First-principles data

Q: What does r2SCAN meta-GGA give for electron self-trapping in BaAl₂Sb₂O₇ in R32?
A: The E_trap is 0.35 eV, the depth of the level below the bottom of the conduction band is 1.20 eV and the strain energy of the distorted lattice is 0.85 eV.

Task: estimate the r2SCAN+rVV10 result for the (101) surface of BaMgBiF in P4/nmm (ending in Bi over MgF).
Answer: filled surface-state level above E_v 0.31 eV and direction-averaged surface stress (tensile positive) 0.2 N/m